Calculated properties

monoclinic Co3Ir3Cu2Al6 in Pm, No. 6 was studied in r2SCAN, where its average DOS within approximately ±0.4 eV of the Fermi level equals 0.528 states/eV per atom, its spin polarisation of the electronic states near the Fermi level equals -24.74 % and its maximum local spin moment equals 2.126 μ_B. A freestanding sheet of TaWS3Se was studied in LDA, where its average DOS within approximately ±0.4 eV of the Fermi level equals 0.420 states/eV per atom. The Pb_Ga defect (next to 8 Ga and 4 Nb) in tetragonal TiNbGa6 in P4/mmm, No. 123 (on 1 of 24 sublattice sites) was studied in r2SCAN+SOC, where its average DOS within approximately ±0.4 eV of the Fermi level equals 0.248 states/eV per atom. The Pd_Si defect in α-Ti3C2Si (on 1 of 8 sublattice sites) was studied in HSE06, where its average DOS within approximately ±0.4 eV of the Fermi level equals 0.260 states/eV per atom. The Nb_Ta defect in hexagonal Ti6TaSiC4 in P-6m2, No. 187 (on 1 of 4 sublattice sites) was studied in HSE06, where its average DOS within approximately ±0.4 eV of the Fermi level equals 0.360 states/eV per atom. The Ag_Cu defect (site 3 of 5) in tetragonal Pt7Cu5 in P4mm, No. 99 (Ag doping level: 20%) was studied in OFR2, where its average DOS within approximately ±0.4 eV of the Fermi level equals 0.981 states/eV per atom. Within LAK, Ti2VIr in Fm-3m is found to have an average DOS within approximately ±0.4 eV of the Fermi level of 0.652 states/eV per atom, a spin polarisation of the electronic states near the Fermi level of -78.01 % and a maximum local spin moment of 2.005 μ_B. Within vdW-DF-C09, the neutral Nb_Al defect (site 1 of 4) in trigonal NbMoCoAl9 in P312, No. 149 (36-atom supercell) is found to have an average DOS within approximately ±0.4 eV of the Fermi level of 0.626 states/eV per atom, a spin polarisation of the electronic states near the Fermi level of -0.39 % and a maximum local spin moment of 0.249 μ_B. Within HSE06, tetragonal CaTaNbRu3 in I4/mmm, No. 139 is found to have an average DOS within approximately ±0.4 eV of the Fermi level of 0.333 states/eV per atom, a polycrystalline shear modulus in the Voigt-Reuss-Hill approximation of 91.66 GPa, a VRH-averaged elastic modulus E of 229.2 GPa, a maximum phonon frequency at Γ (simulation cell) of 269.4 1/cm, a ν (Hill average) of 0.250 and a longitudinal wave speed cL in a polycrystal of 5.250 km s⁻¹. Within BEEF-vdW, the neutral Pt_Ag defect in tetragonal ZrPt6Ag in P4/mmm, No. 123 (32-atom supercell) is found to have an average DOS within approximately ±0.4 eV of the Fermi level of 0.856 states/eV per atom. The Ga_Nb defect in L10 NbIr (on 1 of 16 sublattice sites) was studied in HSE06, where its average DOS within approximately ±0.4 eV of the Fermi level equals 0.623 states/eV per atom. Within HSE06, the neutral Mn_Pd defect (site 3 of 5) in tetragonal MnPd14Ga in P4/mmm, No. 123 (32-atom supercell) is found to have an average DOS within approximately ±0.4 eV of the Fermi level of 0.521 states/eV per atom, a spin polarisation of the electronic states near the Fermi level of -39.05 %, a total magnetization of the cell of 19.32 μ_B and a maximum local spin moment of 4.475 μ_B.